Calculated properties

* Ti replacing Al at the coincidence-site interface joining the (111) face of Al3Sc to the N-terminated (000-1) face of wurtzite AlN, energetically preferred site, 1.16 nm² of interface per solute atom, 4:13 surface cells matched at 13.9°, mismatch strain of 3.2% and 3.2% taken up by AlN: r2SCAN (remark: an idealized interface, with no sites tried inside the AlN) shortest Ti-Al distance from the solute 2.59 Å, shortest Ti-Sc distance from the solute 2.87 Å, Bader charge of the Ti solute 0.75 e, Hirshfeld magnetic moment of the Ti solute 0.69 μB, Voronoi volume of the Ti solute 17.2 Å³